Calculated properties

r2SCAN + transition-state theory with a kT/h prefactor run on Si• dangling bond, back-bonded to C, C and O, near the SiO2/3C-SiC(001) interface, 0.7 Å into the 3C-SiC from interface 1, total charge 0, reaction: Si• + H2 → Si-H + H (remark: one path at one site in one model; the same calculation in HSE06 missed its lab check) finished: log10 of the zero-point-corrected forward rate per second (at 125 °C) = 5.6, log10 of the zero-point-corrected forward rate per second (at 400 °C) = 8.8
DD-PBE0 on HSE06 geometries run on α-quartz silica (space group P3_221), Mg–K defect pair (Mg_Si–K_i), charge 0, spin 1/2, about C1 symmetry, nucleus: Si with 4 O at 1.59 to 1.66 Å, 3.65 Å from the atom with the most spin (remark: HSE06, which gave the structure, may spread the hole too far) finished: net spin on the atom (in its Voronoi cell) = 0.004 electrons
DFT-r2SCAN run on zinc-blende SiGe, P–P defect pair (P_Ge–P_Si), an ordered alloy, charge 0, C3v symmetry, atom: the defect's P nearest to Si, with 3 Si as neighbours finished: single-atom (Einstein) wavenumber (stiffest axis, with all other atoms held) = 365 cm-1, single-atom (Einstein) wavenumber (middle axis, with all other atoms held) = 365 cm-1, single-atom (Einstein) wavenumber (softest axis, with all other atoms held) = 175 cm-1
HSE06-D3(BJ)//r2SCAN+rVV10 run on Cl-passivated Ge(001)-(2×1), reaction GeCl2(g) + Cl* → GeCl3* (insertion in a surface bond) at a surface Ge atom, 2.56 nm² surface cell (remark: not checked against measurements) finished: activation barrier (from the adsorbed state) = 0.54 eV, transition-state energy (relative to the separated reactants) = 0.11 eV, reverse barrier = 1.08 eV, overall barrier (largest rise from any state to a later one) = 0.54 eV
HISS run on rutile SnO2 (space group P42/mnm), Cd on Sn's site, net spin 2 μB at charge 0 and 1 μB at charge -1 (remark: such values missed their lab check) finished: relaxation energy (charge 0, from the geometry of charge -1) = 1.09 eV, relaxation energy (charge -1, from the geometry of charge 0) = 1.42 eV
DFT-r2SCAN run on amorphous indium gallium oxide with an atomic In:Ga ratio of 1:1, Ga atom (bonded to 4 O; 2.38 Å from the defect) at interstitial H (charge +1; as a hydroxyl; nearest metals Ga at 2.4 Å, Ga at 2.4 Å, In at 2.8 Å, In at 2.9 Å and Ga at 3.0 Å) (remark: not checked against measurements; a learned potential made the glass; includes a lasting rearrangement of the glass; without the cell's charged background, about 0.2 eV higher per unit of positive charge; with the core hole its sign may differ) finished: initial-state Ga 1s binding-energy shift (relative to its element's mean in the defect-free film) = 0.04 eV, initial-state Ga 1s binding-energy shift (relative to the same atom without the defect) = 0.14 eV
DFT-r2SCAN run on one Cl atom replacing one O atom in amorphous Ga-Zn oxide (Ga:Zn atomic ratio 1:2), averaged over sites, Fermi level at E_C, chemical potentials from ½Cl2 and ½O2 (remark: a learned potential made the glass; not checked against measurements) finished: formation energy (charge +1) = 1.50 eV
r2SCAN+rVV10 run on diamond(111), with one H on each top C atom, after replacing 9.1 H per nm² by Cl, 0.88 nm² cell (remark: this method missed its lab check on level shifts) finished: highest occupied level of the slab's upper half (relative to vacuum) = -6.04 eV, lowest unoccupied level of the slab's upper half (relative to vacuum) = -1.86 eV
LAK on r2SCAN geometries run on amorphous gallium zinc oxide with an atomic Ga:Zn ratio of 2:1, O atom (bonded to 3 Ga; to 2 Ga and 1 Zn without the defect; 1.71 Å from the defect) at interstitial H (charge -1; as a hydroxyl; nearest metals Ga at 2.4 Å, Ga at 2.4 Å, Ga at 2.6 Å, Ga at 2.9 Å and Ga at 3.0 Å) (remark: such values missed their lab check; a learned potential made the glass; metals trap two of the electrons; includes a lasting rearrangement of the glass) finished: quadrupole coupling C_Q of ¹⁷O = 2.88 MHz
BEEF-vdW on rescaled rev-vdW-DF2 geometries run on W in place of one Ta atom 3.7 Å below the N-terminated ε-TaN(10-11) surface (remark: the same calculation in rev-vdW-DF2 missed its lab check on pure metals) finished: substitution energy (W taken from solid W, Ta returned to solid Ta) = 2.21 eV
DFT-r2SCAN run on disilicon dinitride oxide (space group Cmc2_1), Al–P defect pair (Al_Si–P_Si), charge state 0 (remark: such values missed their lab check) finished: initial-state Si 2p binding-energy shift from the perfect crystal (mean over 2 atoms 3.3 Å from the defect's centre) = 0.33 eV, initial-state Si 2p binding-energy shift from the perfect crystal (mean over 2 atoms 3.4 Å from the defect's centre) = -0.34 eV, initial-state Si 2p binding-energy shift from the perfect crystal (mean over 2 atoms 3.9 Å from the defect's centre) = 0.39 eV, initial-state Si 2p binding-energy shift from the perfect crystal (mean over 2 atoms 4.0 Å from the defect's centre) = -0.41 eV
DFT-HSE06 run on monoclinic zirconium dioxide, Ag at the Zr position, charge +2, spin 1/2, about C1 symmetry, nucleus: O with 1 Ag at 2.02 Å and 2 Zr at 2.18 to 2.26 Å, 2.63 Å from the atom with the most spin (remark: a lower, rearranged state exists) finished: isotropic ¹⁷O hyperfine coupling a = -7.71 MHz, axial ¹⁷O hyperfine coupling b (A∥ = a + 2b) = -8.08 MHz, quadrupole coupling eQVzz/h of ¹⁷O = -11.8 MHz, field-gradient asymmetry η = 0.35, net spin on the atom (in its Voronoi cell) = 0.048 electrons, net s spin on the atom (in its PAW sphere) = 0.001 electrons
ωB97M-V/SMD//B3LYP-D4 run on neutral Si–N hydrolysis of Si(NH2)3-NH2 (Si3N4 cluster model) in water, associative reaction in pure water with 6 more waters included explicitly (remark: this method missed its lab check) finished: electronic energy of the reactant complex relative to the separated reactants = -50.5 kJ/mol, electronic energy of the first transition state relative to the separated reactants (Si-O forms) = 21.0 kJ/mol, electronic energy of the first intermediate relative to the separated reactants (adduct) = -79.8 kJ/mol, electronic energy of the second intermediate relative to the separated reactants (adduct) = -79.2 kJ/mol, electronic energy of the second transition state relative to the separated reactants (Si-N breaks) = -63.8 kJ/mol, electronic energy of the product complex relative to the separated reactants = -129.4 kJ/mol
HSE06 on r2SCAN geometries run on amorphous gallium zinc oxide with an atomic Ga:Zn ratio of 5:1, H atom (of a hydroxyl; nearest O at 1.027 and 1.48 Å; its O has Ga at 1.87 Å (which has 4 O), Zn at 2.01 Å (4 O), Zn at 2.19 Å (5 O)) at interstitial H (charge -1; as a hydroxyl; nearest metals Ga at 2.4 Å, Zn at 2.5 Å, Zn at 2.5 Å, Ga at 2.6 Å and Ga at 2.7 Å) (remark: such values missed their lab check, which had only other elements; a learned potential made the glass; metals trap two of the electrons; includes a lasting rearrangement of the glass) finished: quadrupole coupling C_Q of ²H = 0.135 MHz, field-gradient asymmetry η = 0.05
LAK on r2SCAN geometries run on InGaZnO4 (amorphous, low density, 5.53 g/cm³), O atom (bonded to 2 In and 1 Ga; 3.94 Å from the defect) at an O vacancy (charge 0; the missing O was bonded to 2 In and 2 Ga; nearest metals Ga at 1.8 Å, In at 1.9 Å, Ga at 2.4 Å, In at 2.6 Å and Ga at 3.4 Å) (remark: such values missed their lab check; a learned potential made the glass) finished: quadrupole coupling C_Q of ¹⁷O = 4.85 MHz
r2SCAN+rVV10 run on fluorinated wurtzite-phase ZnO(10-10) carrying 11.9 F/nm², surface F atom (bonded to Zn, and to Ta of the adsorbate; 1.0 Å below the adsorbate-free surface's top heavy atom) beside reacted TaCl5 (split into Cl4Ta (on F, O and Zn) and Cl (on Zn)), surface coverage 0.75 nm⁻² (remark: the surface is metastable, as it has a lower form; other products may be lower) finished: bond length F-Zn = 2.08 Å, bond length F-Ta (to the adsorbate) = 1.96 Å
PBEsol at r2SCAN's lattice run on HZO (space group Pc), N–Y defect pair (N_O–Y_Zr), polar orthorhombic phase, Hf and Zr in alternate (001) planes, charge +2, at a 3-fold site of O, C1 symmetry, local vibrational mode: the only one (remark: its lab check passed, but had no case like this; the structure may be metastable in r2SCAN) finished: harmonic wavenumber = 937 cm-1
LC-ωPBE-D3(BJ)/SMD//B3LYP-D4 run on Si-H bond cleavage in Si(SiH3)3-H (Si cluster model) by aqueous HF, 6 extra explicit H2O, [etchant] = 1 M, associative pathway (remark: this method missed its lab check; the change with temperature is unreliable) finished: log10 of the Eyring rate per bond in s⁻¹ (80 °C, 1 mol/L of etchant) = -3.4
DFT-HSE06 run on β-Ga2O3 (space group C2/m), Hf on Ga's site next to a vacancy of Ga, on the Ga site with 4 O neighbours at a mean 1.84 Å and the Ga site with 4 O neighbours at a mean 1.84 Å, net spin 1 μB at charge -1 and 0 μB at charge -2, in a metastable form at charge -1 (remark: it has rearranged away from the named sites; one charge is never the lowest (negative U); such energies were too low in their lab check) finished: vertical emission energy if radiative (electron capture at charge -1) = 1.37 eV, vertical photoionization energy (electron release from charge -2) = 3.80 eV
rev-vdW-DF2 run on substitutional Ru at the Ti site 0.4 Å below the Si/Ti-terminated TiSi(210) surface, b < c < a setting (remark: this method missed its lab check on pure metals) finished: substitution energy (Ru taken from solid Ru, Ti returned to solid Ti) = 0.34 eV, segregation energy (from the like site 5.1 Å deep, negative if this site is favored) = -1.03 eV
DFT-HSE06 run on O-vacancy–2H complex near the interface of an Al2O3 overlayer on Al0.25Ga0.75N(0001), a-Al2O3/Al0.25Ga0.75N(0001) Ga-face, interface 1, 0.8 Å into the a-Al2O3 (remark: one site in one model; not checked against measurements) finished: binding energy (positive if bound) relative to 2 free H atoms (charge 0 before and after) = 4.54 eV, binding energy (positive if bound) relative to 2 free H atoms (Fermi level at the CBM of Al0.25Ga0.75N) = 4.54 eV
PBE0-D3(BJ)//ωB97X-D3(BJ) run on gas-phase silylation Ni(tmeda)Cl2 + SiH4 → Ni(tmeda)(SiH3)Cl + HCl, tmeda: tetramethylethylenediamine (remark: not checked against measurements) finished: reaction enthalpy at 298 K = 133.2 kJ/mol
r2SCAN+rVV10 on rev-vdW-DF2 geometries run on adsorbate-free NiAl(110), ordered monolayer of the amine C4H11N (R-NH2 → RNH2*, R = butyl), areal density 4.33 nm⁻², 1-molecule supercell (remark: not checked against measurements) finished: reaction energy per molecule (from the uncoated surface and the gas, negative if favourable) = -1.06 eV, work function of the uncoated surface = 4.90 eV
RPBE at r2SCAN's lattice run on 4H-SiC (space group P63mc), Mg on Si's site next to Ti on Si's site, 4H polytype, charge 0, C1 symmetry (remark: the ground state's spin is unsure) finished: mean distance from Mg to 4 C neighbours (for the defect's Mg) = 2.100 Å